DFT results

reaction Ru(Me-amd)2(CO)2(g) + 8 O3(g) → Ru(s) + 4 CO2(g) + 4 HCN(g) + 2 CO(g) + 7 H2(g) + 8 O2(g), Me-amd: N,N'-dimethylacetamidinate
functional: r²SCAN+rVV10//rev-vdW-DF2
remark: this method missed its lab check, putting depositions too far uphill
ZPE-uncorrected reaction energy (electronic energies only): -19.45 eV
reaction free energy ΔG(T = 200 °C, pi = 1 bar for each gas): -31.58 eV
reaction free energy ΔG(T = 300 °C, pi = 1 bar for each gas): -33.76 eV
reaction free energy ΔG(T = 400 °C, pi = 1 bar for each gas): -35.92 eV

reaction Co(CO)4(gas) + 4 SiH3Cl(gas) ⟶ CoSi2(solid) + 2 SiCl2(gas) + 4 CO(gas) + 6 H2(gas)
functional: rev-vdW-DF2
remark: this method missed its lab check, putting depositions too far uphill
ZPE-uncorrected reaction energy (electronic energies only): 3.19 eV
reaction free energy ΔG(T = 200 °C, pi = 1 bar for each gas): -1.30 eV
reaction free energy ΔG(T = 300 °C, pi = 1 bar for each gas): -2.14 eV
reaction free energy ΔG(T = 400 °C, pi = 1 bar for each gas): -2.98 eV

the reaction Rh(cod)Cp(g) + 69/2 H2O2(g) → Rh(s) + 13 CO2(g) + 43 H2O(g), cod: 1,5-cyclooctadiene
functional: rev-vdW-DF2
remark: this method missed its lab check, putting depositions too far uphill
ZPE-uncorrected reaction energy (electronic energies only): -106.84 eV
reaction free energy ΔG(T = 200 °C, pi = 1 bar for each gas): -121.01 eV
reaction free energy ΔG(T = 300 °C, pi = 1 bar for each gas): -123.81 eV
reaction free energy ΔG(T = 400 °C, pi = 1 bar for each gas): -126.53 eV

the reaction 3 Rh(CH2CHCH2)(CO)2(g) + 4 SiH4(g) → Rh3Si4(s) + 3 CH3CHCH2(g) + 6 CO(g) + 13/2 H2(g)
functional: rev-vdW-DF2
remark: this method missed its lab check, putting depositions too far uphill
ZPE-uncorrected reaction energy (electronic energies only): -3.66 eV
reaction free energy ΔG(T = 200 °C, pi = 1 bar for each gas): -8.90 eV
reaction free energy ΔG(T = 300 °C, pi = 1 bar for each gas): -9.94 eV
reaction free energy ΔG(T = 400 °C, pi = 1 bar for each gas): -10.97 eV

reaction TaBr5(g) + 13/4 SiHCl3(g) + 13/4 H2(g) → TaSi2(s) + 5/4 SiBr4(g) + 39/4 HCl(g)
functional: optB88-vdW//rev-vdW-DF2
remark: this method missed its lab check, putting depositions too far uphill
ZPE-uncorrected reaction energy (electronic energies only): 7.15 eV
reaction free energy ΔG(T = 200 °C, pi = 1 bar for each gas): 4.89 eV
reaction free energy ΔG(T = 300 °C, pi = 1 bar for each gas): 4.43 eV
reaction free energy ΔG(T = 400 °C, pi = 1 bar for each gas): 3.97 eV

reaction MoF6(g) + 7 SiH2I2(g) → MoSi2(s) + 3/2 SiF4(g) + 7/2 SiI4(g) + 7 H2(g)
functional: optB88-vdW//rev-vdW-DF2
remark: this method missed its lab check, putting depositions too far uphill
ZPE-uncorrected reaction energy (electronic energies only): -7.56 eV
reaction free energy ΔG(T = 200 °C, pi = 1 bar for each gas): -9.04 eV
reaction free energy ΔG(T = 300 °C, pi = 1 bar for each gas): -9.31 eV
reaction free energy ΔG(T = 400 °C, pi = 1 bar for each gas): -9.60 eV

the reaction Pt(CH3)2(cod)(g) + 1/2 Si2Cl6(g) → PtSi(s) + CH2CHCCH(g) + 1/2 C2H4(g) + 3/2 C2H2(g) + 2 CH3(g) + 3 HCl(g), cod: 1,5-cyclooctadiene
functional: r²SCAN+rVV10//rev-vdW-DF2
remark: this method missed its lab check, putting depositions too far uphill
ZPE-uncorrected reaction energy (electronic energies only): 10.87 eV
reaction free energy ΔG(T = 200 °C, pi = 1 bar for each gas): 4.90 eV
reaction free energy ΔG(T = 300 °C, pi = 1 bar for each gas): 3.84 eV
reaction free energy ΔG(T = 400 °C, pi = 1 bar for each gas): 2.77 eV

reaction Ir(CH2CHCHCH2)Cp(g) + 18 H2O(g) → Ir(s) + 9 CO2(g) + 47/2 H2(g)
functional: rev-vdW-DF2
remark: this method missed its lab check, putting depositions too far uphill
ZPE-uncorrected reaction energy (electronic energies only): 6.44 eV
reaction free energy ΔG(T = 200 °C, pi = 1 bar for each gas): -4.38 eV
reaction free energy ΔG(T = 300 °C, pi = 1 bar for each gas): -5.79 eV
reaction free energy ΔG(T = 400 °C, pi = 1 bar for each gas): -7.26 eV

reaction 2 IrAl(s) + IrF6(g) → 2 AlF3(s) + 3 Ir(s)
functional: optB88-vdW//rev-vdW-DF2
remark: this method missed its lab check, putting depositions too far uphill
ZPE-uncorrected reaction energy (electronic energies only): -16.02 eV
reaction free energy ΔG(T = 200 °C, pi = 1 bar for each gas): -14.84 eV
reaction free energy ΔG(T = 300 °C, pi = 1 bar for each gas): -14.62 eV
reaction free energy ΔG(T = 400 °C, pi = 1 bar for each gas): -14.39 eV

reaction MoO2Br2(g) + 3/8 (CH3)2NNH2(g) → Mo(s) + 3/4 CO2(g) + 3/8 N2(g) + 2 HBr(g) + 1/2 H2O(g)
functional: r²SCAN+rVV10//rev-vdW-DF2
remark: this method missed its lab check, putting depositions too far uphill
ZPE-uncorrected reaction energy (electronic energies only): 1.55 eV
reaction free energy ΔG(T = 200 °C, pi = 1 bar for each gas): -0.09 eV
reaction free energy ΔG(T = 300 °C, pi = 1 bar for each gas): -0.38 eV
reaction free energy ΔG(T = 400 °C, pi = 1 bar for each gas): -0.67 eV

the reaction 7/2 IrSi(s) + Ir(acac)(CO)2(g) → 3/2 Ir3Si(s) + 2 SiO2(s) + 21/4 C(s) + 7/4 CH4(g), acac: acetylacetonate
functional: rev-vdW-DF2
remark: this method missed its lab check, putting depositions too far uphill
ZPE-uncorrected reaction energy (electronic energies only): -9.79 eV
reaction free energy ΔG(T = 200 °C, pi = 1 bar for each gas): -9.43 eV
reaction free energy ΔG(T = 300 °C, pi = 1 bar for each gas): -9.35 eV
reaction free energy ΔG(T = 400 °C, pi = 1 bar for each gas): -9.25 eV

the reaction Ir(acac)(CO)2(g) + [Al(N(CH3)2)3]2(g) → IrAl(s) + Al(N(CH3)2)2(acac)(g) + 2 HN(CH3)2(g) + 2 CH3NCH2(g) + 2 CO(g), acac: acetylacetonate
functional: r²SCAN+rVV10//rev-vdW-DF2
remark: this method missed its lab check, putting depositions too far uphill
ZPE-uncorrected reaction energy (electronic energies only): 2.87 eV
reaction free energy ΔG(T = 200 °C, pi = 1 bar for each gas): -1.43 eV
reaction free energy ΔG(T = 300 °C, pi = 1 bar for each gas): -2.24 eV
reaction free energy ΔG(T = 400 °C, pi = 1 bar for each gas): -3.05 eV

reaction NbH3Cp2(g) + 4/3 Si3H8(g) → NbSi2(s) + 2 cyclo[CH(SiH3)CHCHCHCH](g) + 23/6 H2(g)
functional: RPBE//rev-vdW-DF2
remark: this method missed its lab check, putting depositions too far uphill
ZPE-uncorrected reaction energy (electronic energies only): -0.74 eV
reaction free energy ΔG(T = 200 °C, pi = 1 bar for each gas): -2.77 eV
reaction free energy ΔG(T = 300 °C, pi = 1 bar for each gas): -3.15 eV
reaction free energy ΔG(T = 400 °C, pi = 1 bar for each gas): -3.54 eV

the reaction 2 Ir(CH2CHCH2)(CO)3(g) + 9 AlH(CH3)2(g) → Ir2Al9(s) + 12 C2H2(g) + 6 CO(g) + 49/2 H2(g)
functional: r²SCAN+rVV10//rev-vdW-DF2
remark: this method missed its lab check, putting depositions too far uphill
ZPE-uncorrected reaction energy (electronic energies only): 32.08 eV
reaction free energy ΔG(T = 200 °C, pi = 1 bar for each gas): 10.82 eV
reaction free energy ΔG(T = 300 °C, pi = 1 bar for each gas): 7.25 eV
reaction free energy ΔG(T = 400 °C, pi = 1 bar for each gas): 3.65 eV

the reaction Ni(PF3)4(g) + Al(CH3)3(g) + 3/2 H2(g) → NiAl(s) + 4 PF3(g) + 3 CH4(g)
functional: RPBE//rev-vdW-DF2
remark: this method missed its lab check, putting depositions too far uphill
ZPE-uncorrected reaction energy (electronic energies only): -1.92 eV
reaction free energy ΔG(T = 200 °C, pi = 1 bar for each gas): -4.18 eV
reaction free energy ΔG(T = 300 °C, pi = 1 bar for each gas): -4.64 eV
reaction free energy ΔG(T = 400 °C, pi = 1 bar for each gas): -5.09 eV

reaction Ni(tmeda)Cl2(g) + 2 SiH2Cl2(g) → NiSi(s) + tmeda(g) + SiCl2(g) + 4 HCl(g), tmeda: tetramethylethylenediamine
functional: optB88-vdW//rev-vdW-DF2
remark: this method missed its lab check, putting depositions too far uphill
ZPE-uncorrected reaction energy (electronic energies only): 2.84 eV
reaction free energy ΔG(T = 200 °C, pi = 1 bar for each gas): 0.53 eV
reaction free energy ΔG(T = 300 °C, pi = 1 bar for each gas): 0.09 eV
reaction free energy ΔG(T = 400 °C, pi = 1 bar for each gas): -0.34 eV

reaction 17 NiSi(s) + Ni(tmeda)Cl2(g) → 9 Ni2Si(s) + 1/2 Si3N4(s) + 6 SiC(s) + 1/2 SiCl4(g) + 8 H2(g), tmeda: tetramethylethylenediamine
functional: r²SCAN+rVV10//rev-vdW-DF2
remark: this method missed its lab check, putting depositions too far uphill
ZPE-uncorrected reaction energy (electronic energies only): -4.20 eV
reaction free energy ΔG(T = 200 °C, pi = 1 bar for each gas): -10.15 eV
reaction free energy ΔG(T = 300 °C, pi = 1 bar for each gas): -11.03 eV
reaction free energy ΔG(T = 400 °C, pi = 1 bar for each gas): -11.90 eV

reaction CoH(PF3)4(g) + 2 Al(CH3)2Cl(g) → CoAl(s) + Al(CH3)Cl2(g) + 4 PF3(g) + 2 CH3(g) + CH4(g)
functional: r²SCAN+rVV10//rev-vdW-DF2
remark: this method missed its lab check, putting depositions too far uphill
ZPE-uncorrected reaction energy (electronic energies only): 4.47 eV
reaction free energy ΔG(T = 200 °C, pi = 1 bar for each gas): 0.73 eV
reaction free energy ΔG(T = 300 °C, pi = 1 bar for each gas): 0.03 eV
reaction free energy ΔG(T = 400 °C, pi = 1 bar for each gas): -0.66 eV

the reaction 2 Ni(PF3)4(g) + 1/2 Si2Cl6(g) + 3/2 H2(g) → Ni2Si(s) + 8 PF3(g) + 3 HCl(g)
functional: optB88-vdW//rev-vdW-DF2
remark: this method missed its lab check, putting depositions too far uphill
ZPE-uncorrected reaction energy (electronic energies only): 4.66 eV
reaction free energy ΔG(T = 200 °C, pi = 1 bar for each gas): -1.11 eV
reaction free energy ΔG(T = 300 °C, pi = 1 bar for each gas): -2.19 eV
reaction free energy ΔG(T = 400 °C, pi = 1 bar for each gas): -3.26 eV

net deposition reaction IrF6 (g) + 5⁄2 SiH3Cl (g) -> IrSi (s) + 3⁄2 SiF4 (g) + 5⁄2 H2 (g) + 5⁄2 HCl (g)
functional: rev-vdW-DF2
remark: this method missed its lab check, putting depositions too far uphill
ZPE-uncorrected reaction energy (electronic energies only): -13.35 eV
reaction free energy ΔG(T = 200 °C, pi = 1 bar for each gas): -14.98 eV
reaction free energy ΔG(T = 300 °C, pi = 1 bar for each gas): -15.30 eV
reaction free energy ΔG(T = 400 °C, pi = 1 bar for each gas): -15.62 eV

reaction Ti(N(CH3)2)2Cl2(g) + 3 Al(CH3)3(g) → Al3Ti(s) + 2 CH3NCH2(g) + 9/2 C2H6(g) + 2 HCl(g)
functional: optB88-vdW//rev-vdW-DF2
remark: this method missed its lab check, putting depositions too far uphill
ZPE-uncorrected reaction energy (electronic energies only): 2.49 eV
reaction free energy ΔG(T = 200 °C, pi = 1 bar for each gas): 0.71 eV
reaction free energy ΔG(T = 300 °C, pi = 1 bar for each gas): 0.34 eV
reaction free energy ΔG(T = 400 °C, pi = 1 bar for each gas): -0.01 eV

reaction Ni(iPr-amd)2(g) + 2 SiH2I2(g) → NiSi2(s) + 2 CH3CH(CH3)NCCH2(g) + 2 CH3CN(g) + C2H2(g) + 4 H2(g) + 4 HI(g), iPr-amd: N,N'-diisopropylacetamidinate
functional: r²SCAN+rVV10//rev-vdW-DF2
remark: this method missed its lab check, putting depositions too far uphill
ZPE-uncorrected reaction energy (electronic energies only): 10.90 eV
reaction free energy ΔG(T = 200 °C, pi = 1 bar for each gas): 2.41 eV
reaction free energy ΔG(T = 300 °C, pi = 1 bar for each gas): 0.95 eV
reaction free energy ΔG(T = 400 °C, pi = 1 bar for each gas): -0.52 eV

reaction W(s) + WCl6(g) → 2 WCl3(s)
functional: rev-vdW-DF2
remark: this method missed its lab check, putting depositions too far uphill
ZPE-uncorrected reaction energy (electronic energies only): -1.17 eV
reaction free energy ΔG(T = 200 °C, pi = 1 bar for each gas): -0.21 eV
reaction free energy ΔG(T = 300 °C, pi = 1 bar for each gas): -0.03 eV
reaction free energy ΔG(T = 400 °C, pi = 1 bar for each gas): 0.16 eV

reaction 10/3 RhAl(s) + [RhCl(CO)2]2(g) → 4/3 Al2O3(s) + 16/3 Rh(s) + 4 C(s) + 1/3 [AlCl3]2(g)
functional: rev-vdW-DF2
remark: this method missed its lab check, putting depositions too far uphill
ZPE-uncorrected reaction energy (electronic energies only): -10.86 eV
reaction free energy ΔG(T = 200 °C, pi = 1 bar for each gas): -9.31 eV
reaction free energy ΔG(T = 300 °C, pi = 1 bar for each gas): -9.00 eV
reaction free energy ΔG(T = 400 °C, pi = 1 bar for each gas): -8.68 eV

the reaction 1/2 IrAl(s) + AlH(CH3)2(g) → 1/2 IrAl3(s) + 1/4 C(s) + 7/4 CH4(g)
functional: optB88-vdW//rev-vdW-DF2
remark: this method missed its lab check, putting depositions too far uphill
ZPE-uncorrected reaction energy (electronic energies only): -1.79 eV
reaction free energy ΔG(T = 200 °C, pi = 1 bar for each gas): -1.79 eV
reaction free energy ΔG(T = 300 °C, pi = 1 bar for each gas): -1.82 eV
reaction free energy ΔG(T = 400 °C, pi = 1 bar for each gas): -1.84 eV

reaction Ni(Me-amd)2(g) + 2 AlH(CH3)2(g) → Ni(s) + 2 Al(Me-amd)(CH3)2(g) + H2(g), Me-amd: N,N'-dimethylacetamidinate
functional: RPBE//rev-vdW-DF2
remark: this method missed its lab check, putting depositions too far uphill
ZPE-uncorrected reaction energy (electronic energies only): -4.45 eV
reaction free energy ΔG(T = 200 °C, pi = 1 bar for each gas): -4.14 eV
reaction free energy ΔG(T = 300 °C, pi = 1 bar for each gas): -4.10 eV
reaction free energy ΔG(T = 400 °C, pi = 1 bar for each gas): -4.06 eV

the reaction 2 [IrCl3]2(g) + 18 SiH2I2(g) → Ir4Si5(s) + 9 SiI4(g) + 4 SiHCl3(g) + 16 H2(g)
functional: optB88-vdW//rev-vdW-DF2
remark: this method missed its lab check, putting depositions too far uphill
ZPE-uncorrected reaction energy (electronic energies only): -22.99 eV
reaction free energy ΔG(T = 200 °C, pi = 1 bar for each gas): -26.24 eV
reaction free energy ΔG(T = 300 °C, pi = 1 bar for each gas): -26.81 eV
reaction free energy ΔG(T = 400 °C, pi = 1 bar for each gas): -27.42 eV

reaction 3 MoBr4(g) + 1/2 Si2Cl6(g) + 15/2 H2(g) → Mo3Si(s) + 12 HBr(g) + 3 HCl(g)
functional: r²SCAN+rVV10//rev-vdW-DF2
remark: this method missed its lab check, putting depositions too far uphill
ZPE-uncorrected reaction energy (electronic energies only): 4.59 eV
reaction free energy ΔG(T = 200 °C, pi = 1 bar for each gas): 1.93 eV
reaction free energy ΔG(T = 300 °C, pi = 1 bar for each gas): 1.40 eV
reaction free energy ΔG(T = 400 °C, pi = 1 bar for each gas): 0.90 eV

the reaction 31/4 RhSi(s) + Rh(Me-amd)(CO)2(g) → 7/4 Rh5Si3(s) + 1/2 Si3N4(s) + SiO2(s) + 15/4 C(s) + 9/4 CH4(g), Me-amd: N,N'-dimethylacetamidinate
functional: RPBE//rev-vdW-DF2
remark: this method missed its lab check, putting depositions too far uphill
ZPE-uncorrected reaction energy (electronic energies only): -7.54 eV
reaction free energy ΔG(T = 200 °C, pi = 1 bar for each gas): -7.72 eV
reaction free energy ΔG(T = 300 °C, pi = 1 bar for each gas): -7.73 eV
reaction free energy ΔG(T = 400 °C, pi = 1 bar for each gas): -7.74 eV

reaction CoH(PF3)4(g) + 3/2 SiH3Cl(g) → CoSi(s) + 1/2 SiHCl3(g) + 4 PF3(g) + 5/2 H2(g)
functional: rev-vdW-DF2
remark: this method missed its lab check, putting depositions too far uphill
ZPE-uncorrected reaction energy (electronic energies only): 0.62 eV
reaction free energy ΔG(T = 200 °C, pi = 1 bar for each gas): -2.74 eV
reaction free energy ΔG(T = 300 °C, pi = 1 bar for each gas): -3.37 eV
reaction free energy ΔG(T = 400 °C, pi = 1 bar for each gas): -3.99 eV

the reaction 2 Ru(dmbd)(CO)3(g) + 3/2 Si2H6(g) → Ru2Si3(s) + 6 C2H2(g) + 6 CO(g) + 17/2 H2(g), dmbd: 2,3-dimethylbutadiene
functional: RPBE//rev-vdW-DF2
remark: this method missed its lab check, putting depositions too far uphill
ZPE-uncorrected reaction energy (electronic energies only): 15.98 eV
reaction free energy ΔG(T = 200 °C, pi = 1 bar for each gas): 3.03 eV
reaction free energy ΔG(T = 300 °C, pi = 1 bar for each gas): 0.72 eV
reaction free energy ΔG(T = 400 °C, pi = 1 bar for each gas): -1.59 eV

reaction 12 Mo(s) + chd(g) → 6 Mo2C(s) + 4 H2(g), chd: 1,3-cyclohexadiene
functional: optB88-vdW//rev-vdW-DF2
remark: not checked against measurements
ZPE-uncorrected reaction energy (electronic energies only): -3.42 eV
reaction free energy ΔG(T = 200 °C, pi = 1 bar for each gas): -5.94 eV
reaction free energy ΔG(T = 300 °C, pi = 1 bar for each gas): -6.26 eV
reaction free energy ΔG(T = 400 °C, pi = 1 bar for each gas): -6.61 eV